DFT results

We ran r2SCAN meta-GGA on ZrGeSi [P-6m2] and found that its heat of formation is -0.15 eV per atom.
When Hf$_{6}$ScN [C2/c] is calculated with r2SCAN meta-GGA, the heat of formation is -0.52 eV per atom.
We ran HSE06 hybrid DFT on InBiTe$_{2}$ [R-3m] and found that its heat of formation is -0.28 eV per atom.
We ran r2SCAN meta-GGA on NbB$_{3}$ [C2/c] and found that its heat of formation is -0.52 eV per atom.